First-principles data

We ran r2SCAN on Mn2Fe3 (Fmmm) and found that its density of states within about 0.2 eV of the Fermi energy is 0.994 states/eV per atom, its spin polarization near EF is 27.93 % and its maximum spin magnetic moment on a single atom is 2.732 Bohr magnetons. When WSi (P4/nmm) is calculated with r2SCAN, the density of states within about 0.2 eV of the Fermi energy is 0.229 states/eV per atom and the mean carrier speed at the Fermi energy is 4.989 10⁵ m/s. We ran TPSS on Zr3Au (P4/mmm) and found that its density of states within about 0.2 eV of the Fermi energy is 0.783 states/eV per atom and its mean carrier speed at the Fermi energy is 2.956 10⁵ m/s. When CaCu2In (Fm-3m) is calculated with r2SCAN, the density of states within about 0.2 eV of the Fermi energy is 0.439 states/eV per atom, the mean carrier speed at the Fermi energy is 7.674 10⁵ m/s, the Drude plasma energy ħω_p averaged over directions is 6.445 eV and the directionally averaged resistivity–mean free path product is 10.36 10⁻¹⁶ Ω m². We ran LDA on CuNb2Sb3 (P-4m2) and found that its density of states within about 0.2 eV of the Fermi energy is 0.569 states/eV per atom, its isotropic shear modulus μ (Hill approximation) is 85.80 GPa, its E_Hill is 214.7 GPa, its C11 is 220.5 GPa, its C12 is 113.0 GPa and its C13 is 92.20 GPa. When Ag7Sn (Fm-3m) (+0.5% biaxial strain parallel to (111)) is calculated with PBEsol, the density of states within about 0.2 eV of the Fermi energy is 0.252 states/eV per atom, the E(ε) − E(0) is 0.536 meV per atom and the mean in-plane stress σ∥ (positive = tensile) is 0.969 GPa. We ran MN15-L on YLa (P-6m2) and found that its density of states within about 0.2 eV of the Fermi energy is 2.002 states/eV per atom and its mean carrier speed at the Fermi energy is 2.713 10⁵ m/s. When PdZn3 (P63/mmc) is calculated with r2SCAN+SOC, the density of states within about 0.2 eV of the Fermi energy is 0.275 states/eV per atom. When In4N2PAs (Pm) (+4.5% shear deformation between [010] and [001]) is calculated with r2SCAN, the density of states within about 0.2 eV of the Fermi energy is 0.121 states/eV per atom, the E(ε) − E(0) is 4.281 meV per atom and the τ is 1.414 GPa. We ran r2SCAN on Ti2RhNi (P4/mmm) and found that its density of states within about 0.2 eV of the Fermi energy is 1.113 states/eV per atom, its mean carrier speed at the Fermi energy is 2.784 10⁵ m/s, its isotropic shear modulus μ (Hill approximation) is 48.49 GPa, its E_Hill is 134.1 GPa, its C11 is 251.0 GPa and its C12 is 152.8 GPa. When BaAl2C2 (P-3m1) is calculated with PBEsol, the density of states within about 0.2 eV of the Fermi energy is 0.298 states/eV per atom, the isotropic shear modulus μ (Hill approximation) is 83.27 GPa, the E_Hill is 200.0 GPa, the C11 is 219.7 GPa, the C12 is 52.31 GPa and the C13 is 50.92 GPa. We ran HSEsol+SOC on BaAsF (Cmcm) (-2% biaxial strain parallel to (001)) (remark: doubtful) and found that its density of states within about 0.2 eV of the Fermi energy is 0.147 states/eV per atom.